Computed values

formula; symmetry; case; functional; result; lab value
tetragonal SeZn; #136; -; r2SCAN+D3(BJ)-ATM; ε_s 8.8; SeZn (cubic, F-43m): static permittivity 9.1 (300 K)
tetragonal MoRh₂Zn; #123; -; HISS; Debye temperature Θ_D from the average sound velocity 464.2 K; -
tetragonal Al₂LiNaTe₄; #82; -; GGA-PBEsol; formation energy per atom -0.63 eV atom⁻¹; -
LuBrI2; P21/m; -; GGA-PBEsol; incompressibility 9 GPa; -
L12 Fe₃Ga; -; +2% biaxial strain in the (001) plane; optB86b-vdW; lowest zone-center optical phonon frequency (negative if imaginary) 173.7 cm-1; -
tetragonal BrCa₂H₂I; #99; -; AFQMC; atomization energy per atom 3.236 eV atom⁻¹; -
tetragonal Ag₂BaInSn; #119; -; GGA-PBEsol; "resistivity–mean free path product in the basal plane 10.85 10⁻¹⁶ Ω m²; ρ_0λ along c 25.21 10⁻¹⁶ Ω m²; ν (Hill average) 0.332; polycrystalline longitudinal elastic wave velocity v_l 3.283 km s⁻¹; transverse elastic wave velocity in the polycrystal 1.648 km s⁻¹; Debye temperature Θ_D from the average sound velocity 185.8 K"; -
cubic Cu₄RhZn; #216; -; PET-MAD-S 1.6 (machine-learned potential); "polycrystalline longitudinal elastic wave velocity v_l 4.689 km s⁻¹; transverse elastic wave velocity in the polycrystal 2.272 km s⁻¹; Debye temperature Θ_D from the average sound velocity 328.3 K"; -